Crystal; Symmetry; Method; Remark; Pb4S3Se–Pb4Te3Se mixing energy (Pmmm endmembers as reference) [meV atom⁻¹]
Pb4TeS2Se; Pmmm; GGA-PBEsol; doubtful: the cell and its end members may not have kept one structure; 42.61